Simulation summary

Within r2SCAN+rVV10, Sr2MgP2 (space group P21/c) is found to have a mean atomic volume of 26.5 Å³ per atom. LiTlO2 (space group I-42d) was studied in r2SCAN meta-GGA, where its mean atomic volume equals 13.7 Å³ per atom. Na2C3O7 (space group C2) was studied in r2SCAN meta-GGA, where its formation energy per atom equals -1.58 eV/atom. Ta3Rh4Sn (space group P4/mmm) was studied in DFT (PBE), where its density equals 13.80 g/cm^3, its cohesive energy equals 6.75 eV/atom and its DOS at E_F equals 0.75 per eV per atom.